HSE06 hybrid DFT predicts that Al2Zn2S5 [No. 4] has a computed band gap of 4.27 eV.

r2SCAN meta-GGA predicts that Sn6TiO8 [No. 216] has a net magnetic moment of 0.00 μB per atom.

r2SCAN meta-GGA predicts that NbRbO3 [No. 160] has a computed band gap of 3.03 eV.

r2SCAN meta-GGA gives ZrLa2CaO6 [No. 73] a bulk modulus of 126 GPa.